Simulation summary

Crystal, Space group, Case, Functional, Remark, E_surf [J/m^2], observed
In₅GaAs₆, #8, "(010) surface, 19.5 Å thick film", LDA, doubtful: it includes the strain energy of another functional's geometry, 0.66, -
TiO₂, #62, "(001) surface, 18.0 Å thick film", LAK, doubtful: it includes the strain energy of another functional's geometry, 0.86, "TiO2 (rutile, P42/mnm): mean surface energy 2.2 J/m² (calorimetry)"
Mg2ZnO3, Immm, "(001) surface, 18.1 Å film", PW91, -, 2.22, -
Ir2B3, C2/m, "(100) surface, 15.7 Å film", optB88-vdW, doubtful: it includes the strain energy of another functional's geometry, 1.66, -
B2 KI, -, "(110) surface, 15.4 Å thick film", r2SCAN+D4, doubtful: it includes the strain energy of another functional's geometry, 0.19, "KI (Fm-3m): surface energy 0.139 J/m² ((001) face, extrapolated to 0 K, cleavage or contact angle)"
AgPS₃, #12, "(110) surface, 17.0 Å thick film", MACE-MPA-0 (machine-learned potential), -, 0.04, -
β-Sn3N4, P63/m, "(0001) surface, 8.7 Å film", PET-OMat-S (machine-learned potential), -, 1.52, -
rock-salt CsCl, -, "(001) surface, 6.9 Å thick film", PET-OMAD-S (machine-learned potential), -, 0.08, -
ordered Ga₀.₅Al₀.₅As, #8, "(010) surface, 6.0 Å thick film", MACE-MPA-0 (machine-learned potential), -, 0.55, -
SrCaPCl, #123, "(110) surface, 15.2 Å thick film", r2SCAN, -, 0.34, -
Ta2WMo3, Amm2, "(010) surface, 9.2 Å film", PBEsol, doubtful: it includes the strain energy of another functional's geometry, 3.03, -
Sc2Al, P63/mmc, "(11-20) surface, 12.2 Å film", PBE, -, 1.27, -
Ni2ZnGa, P4/mmm, "(110) surface, 6.1 Å film", PBEsol, -, 1.51, -
CsO, #71, "(010) surface, 12.7 Å thick film", optB86b-vdW, doubtful: it includes the strain energy of another functional's geometry, 0.30, -
Cr2AsSb, Pmn21, "(100) surface, 5.5 Å film", LDA, doubtful: it includes the strain energy of another functional's geometry, 1.55, -
HgSnNP, #156, "(112̄0) surface, 3.9 Å thick film", PET-MAD-S 1.6 (machine-learned potential), -, 0.46, -
Si₂CGe, #8, "(010) surface, 8.5 Å thick film", LDA, doubtful: it includes the strain energy of another functional's geometry, 1.25, -
ZnSiN2, P3m1, "(11-20) surface, 9.1 Å film", MACE-MPA-0 (machine-learned potential), -, 0.95, -
CdHgZnTe₃, #44, "(100) surface, 4.5 Å thick film", r2SCAN, -, 0.20, -
SnS₂, #227, "(001) surface, 7.9 Å thick film", PET-OMat-S+D3(BJ) (machine-learned potential), -, 0.52, -
HfNbN₂, #164, "(112̄0) surface, 4.5 Å thick film", PBE, doubtful: it includes the strain energy of another functional's geometry, 2.56, -
bcc Fe, -, "(111) surface, 7.2 Å thick film", MACE-MPA-0 (machine-learned potential), -, 2.73, "Fe (bcc, Im-3m): mean surface energy 2.1 J/m²"
GaSb, #119, "(100) surface, 16.3 Å thick film", PBEsol, -, 0.48, -
Fe₂GaN, #4, "(100) surface, 12.2 Å thick film", PET-OMat-S (machine-learned potential), -, 0.34, -
hexagonal close-packed Os, -, "(101̄1) surface, 12.5 Å thick film", PET-OMat-S (machine-learned potential), -, 3.28, -
AlBN2, P3m1, "(11-20) surface, 5.7 Å film", PBEsol+D3(BJ), doubtful: it includes the strain energy of another functional's geometry, 1.24, -
Ta₂O₅, #65, "(110) surface, 3.7 Å thick film", PBE, -, 0.54, -
NaTl, #221, "(110) surface, 8.1 Å thick film", MACE-MPA-0 (machine-learned potential), -, 0.29, -
AgHF₂, #166, "(112̄0) surface, 3.7 Å thick film", LDA, doubtful: it includes the strain energy of another functional's geometry, 0.28, -
TiMoSi2, Pmn21, "(100) surface, 5.9 Å film", PBE, doubtful: it includes the strain energy of another functional's geometry, 1.93, -
Mg₂PCl, #156, "(112̄0) surface, 5.9 Å thick film", SevenNet-l3i5 (machine-learned potential), -, 0.59, -
Fe₂PtNi, #12, "(010) surface, 5.4 Å thick film", PET-OMat-S (machine-learned potential), -, 2.12, -